- La2S6ScV in P21/c, No. 14, at a temperature of 600 K: DFT (r2SCAN) 3rd-order/2nd-order force ratio in percent for thermal displacements with classical statistics 25, percent 4-phonon contribution to τ⁻¹ of heat-carrying phonons 8, tunnelling contribution as a percentage of thermal conductivity 26
- La3BO3N2 in Pnma, at 600 K: DFT (r2SCAN) 3rd-order/2nd-order force ratio in percent for thermal displacements with classical statistics 19, percent 4-phonon contribution to τ⁻¹ of heat-carrying phonons 15, tunnelling contribution as a percentage of thermal conductivity 34
- C15 NbCo2 in Fd-3m, at 600 K: DFT (r2SCAN) 3rd-order/2nd-order force ratio in percent for thermal displacements with classical statistics 16, percent 4-phonon contribution to τ⁻¹ of heat-carrying phonons 9, tunnelling contribution as a percentage of thermal conductivity 3
- AlAs3In2 in I-4m2, No. 119, at a temperature of 300 K: r2SCAN+rVV10 3rd-order/2nd-order force ratio in percent for thermal displacements with classical statistics 17, percent 4-phonon contribution to τ⁻¹ of heat-carrying phonons 15, tunnelling contribution as a percentage of thermal conductivity 0.00
- CoCuGeS4 in Imma, No. 74, at a temperature of 300 K: DFT (r2SCAN) 3rd-order/2nd-order force ratio in percent for thermal displacements with classical statistics 15, percent 4-phonon contribution to τ⁻¹ of heat-carrying phonons 6, tunnelling contribution as a percentage of thermal conductivity 2
- HfS3Sn in Pnma, No. 62, at a temperature of 300 K: r2SCAN+rVV10 3rd-order/2nd-order force ratio in percent for thermal displacements with classical statistics 18, percent 4-phonon contribution to τ⁻¹ of heat-carrying phonons 16, tunnelling contribution as a percentage of thermal conductivity 6
- orthorhombic CrO3Tb, at a temperature of 600 K: r2SCAN+U 3rd-order/2nd-order force ratio in percent for thermal displacements with classical statistics 19, percent 4-phonon contribution to τ⁻¹ of heat-carrying phonons 12, tunnelling contribution as a percentage of thermal conductivity 11
- wurtzite SZn in P63mc, No. 186, at a temperature of 600 K: DFT (r2SCAN) 3rd-order/2nd-order force ratio in percent for thermal displacements with classical statistics 29, percent 4-phonon contribution to τ⁻¹ of heat-carrying phonons 34, tunnelling contribution as a percentage of thermal conductivity 1